* BaMo3O10 (space group P21/c, No. 14), (10-1) face, top layer 2 O, then O, Mo, MoO, O, half a plane of O, Ba, O, Mo, 2 O, O, 2 O, O and Mo, pattern: 2 of 2 that end so, from the bulk band edges: r2SCAN electron affinity 5.97 eV
* CaVO2 (space group R-3m, No. 166), (10-14) face, top layer CaVO2, then CaVO2, from the bulk band edges: r2SCAN+U electron affinity -0.58 eV
* AgC2N3 (space group P3121, No. 152), (10-10) face, top layer N, then C, half a plane of C2N2, N, Ag and N, from the bulk band edges: r2SCAN+rVV10 electron affinity 3.28 eV
* Sr8RhSi2O14 (space group C2, No. 5), (20-1) face, top layer O, then SiO, from the bulk band edges: r2SCAN electron affinity 4.08 eV